First-principles data

The (11-20) surface of Ga2Al2P3As (space group P3m1) (9.7 Å film) was studied in HSE06, where its calculated E_g (direct) equals 2.442 eV.
monoclinic ordered Cs0.2Rb0.8F(100) surface (space group C2/m, #12) (11.6 Å thick film) was studied in optPBE-vdW, where its calculated E_g (direct) equals 3.441 eV.
Within r2SCAN+D3(BJ), the (110) surface plane of monoclinic Bi2Ti2O7 (bismuth pyrotitanate) (space group C2/m, #12) (11.2 Å thick film) is found to have a calculated E_g (direct) of 3.177 eV. Measurements on bulk Bi2Ti2O7 (Fd-3m) find a band gap of 3.0 eV.
Within HSE12+SOC, the (010) surface plane of artroeite (H2PbAlO2F3) (11.6 Å thick film) (remark: doubtful) is found to have a calculated E_g (direct) of 5.728 eV.
The (100) surface of PbSn4Se5 (space group C2/m) (6.1 Å film) was studied in PBEsol (remark: doubtful: the cells may differ in a second way, such as a distortion that only some of them made, so their differences needn't come from the stated change), where its calculated E_g (direct) equals 0.658 eV.
Within HSE06, pyrite-type GeN2(001) surface (7.0 Å thick film) is found to have a calculated E_g (direct) of 2.847 eV.
Within HSE06, CsScCdBr6 (space group P312) is found to have a calculated E_g (direct) of 4.314 eV.
Within HSE06, rhombohedral MgNiO3 (space group R-3, #148) is found to have a calculated E_g (direct) of 3.262 eV.
monoclinic PdAgO2 (space group P2/m, #10) was studied in r²SCAN, where its calculated E_g (direct) equals 0.805 eV.
α-gallium sesquioxide(0001) surface (space group R-3c, #167) (6.7 Å thick film) was studied in HSE06@PBE, where its calculated E_g (direct) equals 4.812 eV. When bulk Ga2O3 (corundum, R-3c) is measured, the smallest direct gap is 5.32 eV.
orthorhombic Na2PtTe2(010) surface (space group Cmc21, #36) (11.4 Å thick film) was studied in HSE12s, where its calculated E_g (direct) equals 1.418 eV.
rhombohedral In3GaP2Sb2(11-20) surface (space group R3m, #160) (6.5 Å thick film) was studied in HSE06, where its calculated E_g (direct) equals 1.111 eV.
Within N12-SX, tetragonal Cu2GaAsSe4(100) surface (space group I-42m, #121) (14.2 Å thick film) is found to have a calculated E_g (direct) of 0.553 eV.
orthorhombic ordered InP0.5As0.5(100) surface (space group Pmn21, #31) (4.2 Å thick film) was studied in HISS, where its calculated E_g (direct) equals 2.647 eV.
Within HSE06, orthorhombic InB4Sb5(100) surface (space group Imm2, #44) (7.5 Å thick film) is found to have a calculated E_g (direct) of 1.007 eV.
Within r²SCAN, a (101)-oriented slab of PtTe (thickness ~14 Å, Se replacing the outermost Te atoms) is found to have a calculated E_g (direct) of 0.789 eV.